Computed values

Calculations on a freestanding (11-20)-oriented α-Al2O3 (corundum structure, R-3c) film 6 cation layers thick (planes indexed using lattice constants 4.8, 4.8, 13.0 Å, after adsorption of 2 HCl on each face of the 36 Å² cell) with LDA on r2SCAN+rVV10 geometries (remark: not checked against measurements; sensitive to the arrangement of H) yield an absolute vacuum-level difference between the two surfaces of 0.01 eV.
With r2SCAN+rVV10, we obtain for an unsupported 8-cation-layer HfO2 (100) slab cleaved from the tetragonal P42/nmc phase (planes indexed using lattice constants 3.6, 3.6, 5.2 Å, after adsorption of 3 H2O on each face of the 37 Å² cell) (remark: not checked against measurements; it may have no barrier to the lower form; some molecules are loosely bound and turn easily; sensitive to the arrangement of H; only metastable) an absolute vacuum-level difference between the two surfaces of 0.01 eV.
Calculations on a free-standing (001) film of 6 cation layers cut from anatase (I41/amd) TiO2 (2×2 cell, with 6 H2O taken up on each face per 57 Å² cell) with LDA on r2SCAN+rVV10 geometries (remark: not checked against measurements; some molecules are loosely bound and turn easily; sensitive to the arrangement of H) yield an absolute vacuum-level difference between the two surfaces of 0.09 eV.
With HSE06 on r2SCAN+rVV10 geometries, we obtain for a freestanding (100)-oriented antipolar Pbca ZrO2 thin film with a thickness of 6 cation layers (planes indexed using lattice constants 10.1, 5.3, 5.1 Å, after adsorption of 1 H2O on each face of the 27 Å² cell) (remark: not checked against measurements; sensitive to the arrangement of H) an absolute vacuum-level difference between the two surfaces of 0.00 eV and an IE shift vs. bare film (from bulk Ev, avg. of both faces) of -0.71 eV.
Calculations on a freestanding (111)-oriented monoclinic Hf0.5Zr0.5O2 (P21/c) thin film with a thickness of 5 cation layers (1 HCl adsorbed on each side of the slab per 49 Å² cell, alternating Hf and Zr cation planes) with LDA on r2SCAN+rVV10 geometries (remark: not checked against measurements; sensitive to the arrangement of H) yield an absolute vacuum-level difference between the two surfaces of 0.02 eV.
Calculations on a free-standing fluorite-type CeO2 (Fm-3m) nanosheet with (111) faces and 5 cation layers (3 H2O adsorbed on each surface per 51 Å² cell) with r2SCAN on r2SCAN+rVV10 geometries (remark: not checked against measurements; sensitive to the arrangement of H) yield an absolute vacuum-level difference between the two surfaces of 0.43 eV.
With PBEsol on r2SCAN+rVV10 geometries, we obtain for a freestanding 10-cation-layer (010) slab cleaved from bulk C2/m β-Ga2O3 (planes indexed using lattice constants 12.2, 3.0, 5.8 Å, after adsorption of 2 NH3 on each face of the 69 Å² cell) (remark: not checked against measurements; sensitive to the arrangement of H) an absolute vacuum-level difference between the two surfaces of 0.00 eV.
With r2SCAN on r2SCAN+rVV10 geometries, we obtain for free-standing wz-AlN(11-20) (bulk space group P6_3mc, thickness of 10 cation layers) (1 H2O adsorbed on each surface per 27 Å² cell) (remark: not checked against measurements; sensitive to the arrangement of H) an absolute vacuum-level difference between the two surfaces of 0.00 eV.